DFT results

At the HSE06 level, monoclinic Y₃CoC₄ (yttrium cobalt carbide) [C2/m] (using the Ca₃CoC₄ cell parameters) shows a D(E) averaged from about 0.2 eV below to about 0.2 eV above E_F of 0.290 states/eV per atom.
According to SOGGA, trigonal ordered YAs₀.₅Sb₀.₅ [P3m1] (3 GPa) has a D(E) averaged from about 0.2 eV below to about 0.2 eV above E_F of 0.195 states/eV per atom.